Task: estimate the DFT (r2SCAN) result for a Zn-for-Al substitution (ZnAl) (next to 4 As) in monoclinic ordered In$_{0.6}$Al$_{0.4}$As$_{0.8}$Sb$_{0.2}$ [C2] (1 in 6).
Answer: a-axis length 5.988 Å, lattice parameter b 30.38 Å, cell length c 4.208 Å, avg. dopant–NN distance (4 neighbors) 2.497 Å and relative change in mean atomic volume -0.120 %

Q: What does r2SCAN-L give for a neutral Cu vacancy (VCu) (site 5 of 5) in tetragonal InZnCu$_{14}$ [P4/mmm] (32-atom cell)?
A: The electronic density of states near the Fermi level (within about 0.4 eV) is 0.299 states/eV per atom.

Q: What does Stillinger-Weber (force field) give for triclinic HgCd$_5$S$_2$Se$_4$ [P1]?
A: The Hill shear modulus is 31.64 GPa, the Hill Young's modulus E$_H$ is 79.93 GPa, the largest normal-mode wavenumber at the simulation cell's Brillouin-zone center is 353.9 cm^-1, the ΔE$_{mix}$ vs. Cc Cd$_3$SSe$_2$ and Cc Hg$_3$SSe$_2$ is -0.939 meV atom⁻¹, the Voigt-Reuss-Hill Poisson ratio ν$_{VRH}$ is 0.263 and the speed of sound (longitudinal, polycrystalline) is 4.082 km s⁻¹.

Q: What does DFT (r2SCAN) give for the (010) surface of YInSe3 [P21/m] (14.5 Å film) (remark: doubtful: the cells may differ in a second way, such as a distortion that only some of them made, so their differences needn't come from the stated change)?
A: The calculated band-gap energy is 2.08 eV.